Calculated properties

r2SCAN meta-GGA run on CaSc2Rh3 (P4/mmm) finished: volumetric mass density = 6.92 g/cm3, ΔE vs. competing phases = 3 meV atom⁻¹, cohesive energy E_c = 5.26 eV per atom, DOS at E_F = 0.32 per eV per atom